crystal; space group; functional; ε∞; ionic dielectric constant ε_ion; real part of the refractive index; refractive index anisotropy (Δn); normal-incidence reflectivity from ε∞; high-frequency polarizability α∞ [Å³ per formula unit]
silver orthoborate; R-3c; r2SCAN; 5.00; 5.72; 2.24; 0.152; 0.146; 13.0